DFT results

Task: estimate the HSE06 on r2SCAN geometries result for interstitial Ir in amorphous GeO₂ (charge state -1, E_F at midgap, averaged over the lowest-energy site of each cell) (remark: not checked against measurements; a learned potential made the glass).
Answer: dissolution energy with respect to a free Ir atom -2.41 eV

Task: estimate the r2SCAN+rVV10 on rescaled r2SCAN geometries result for carbon trapped by the nitrogen vacancy in tungsten mononitride (Pm3̄m, no. 221) (C–W coordination number 4, E_f(V_N) included, reference states: diamond and elemental N) (remark: not checked against measurements).
Answer: E_sol (no ZPE) 2.29 eV

Task: estimate the HSE06 on r2SCAN geometries result for interstitial Co in amorphous Al₂SiO₅ (charge state +3, E_F at midgap, averaged over the lowest-energy site of each cell) (remark: not checked against measurements; a learned potential made the glass; charge or spin leaves the guest in some cells; an electronic state is unsure).
Answer: dissolution energy with respect to a free Co atom -0.39 eV

Task: estimate the PBEsol on r2SCAN geometries result for an extra Ga atom in amorphous Ti38B25N37 (relaxed from the largest voids, mean over sites) (remark: not checked against measurements; a learned potential made the glass).
Answer: E_sol vs. bulk Ga 0.70 eV

Q: What does PBEsol on r2SCAN geometries give for Bi on W's site in WSi2 (I4/mmm) (remark: not checked against measurements; may not be converged with the cell's size)?
A: The solution energy of Bi relative to bulk Bi and bulk W is 7.64 eV.

Task: estimate the PBEsol on r2SCAN geometries result for an extra Mg atom in amorphous Ti47N33O20 (relaxed from the largest voids, mean over sites) (remark: not checked against measurements; a learned potential made the glass; the glass settled further at some sites).
Answer: E_sol vs. bulk Mg -0.27 eV

Q: What does RPBE on r2SCAN geometries give for an Au substitutional on N in vanadium nitride (P6̄m2, no. 187) (remark: not checked against measurements)?
A: The E_sol(Au) vs. bulk Au and N₂ is 10.65 eV.

Q: What does DD-PBE0 on r2SCAN geometries give for a single Sn impurity atom in glassy SiO₂ with 1 OH group to 6 Si (charge state +2, E_F at midgap, averaged over the lowest-energy site of each cell) (remark: not checked against measurements; the glass is a bond-switching model)?
A: The dissolution energy with respect to a free Sn atom is -1.96 eV.

Task: estimate the r2SCAN+rVV10 on rescaled r2SCAN geometries result for the C interstitial in iridium oxide (P4₂/mnm, no. 136) (lowest-energy site, diamond reference for C) (remark: not checked against measurements).
Answer: E_sol (no ZPE) 3.94 eV

Q: What does r2SCAN give for a Hf substitutional on Ni in nickel disilicide (Fm3̄m, no. 225) (remark: not checked against measurements)?
A: The solution energy of Hf relative to bulk Hf and bulk Ni is 3.48 eV.

Q: What does RPBE on r2SCAN geometries give for a Mg substitutional on Ti in pentatitanium trisilicide (P6₃/mcm, no. 193) (lowest-energy inequivalent site) (remark: not checked against measurements)?
A: The solution energy of Mg relative to bulk Mg and bulk Ti is 1.34 eV.

Q: What does PBEsol on r2SCAN geometries give for an Au substitutional on N in molybdenum mononitride (Pnma, no. 62) (remark: not checked against measurements; the perfect host can distort, which makes this less sure)?
A: The E_sol(Au) vs. bulk Au and N₂ is 7.17 eV.

Q: What does RPBE on r2SCAN geometries give for a Sc substitutional on Ni in Ni₂Al₃ (P3̄m1, no. 164) (rich limits from the elemental reference phases or the onset of spontaneous vacancy formation, neglecting secondary compound phases) (remark: not checked against measurements; may not be converged with the cell's size)?
A: The solution energy of Sc under Ni-rich conditions, relative to bulk Sc is 3.11 eV and the solution energy of Sc under Al-rich conditions, relative to bulk Sc is 1.62 eV.

Q: What does r2SCAN give for substitutional In in hafnium (P6₃/mmc, no. 194) (remark: not checked against measurements)?
A: The In defect formation energy (reference: elemental bulk In) is -0.52 eV.

Task: estimate the RPBE on r2SCAN geometries result for a Co substitutional on Ir in IrAl (Pm3̄m, no. 221) (remark: not checked against measurements; may not be converged with the cell's size).
Answer: solution energy of Co relative to bulk Co and bulk Ir 0.48 eV

Q: What does RPBE on r2SCAN geometries give for an extra Au atom in amorphous Pd80Si20 (relaxed from the largest voids, mean over sites) (remark: not checked against measurements; a learned potential made the glass)?
A: The E_sol vs. bulk Au is 0.74 eV.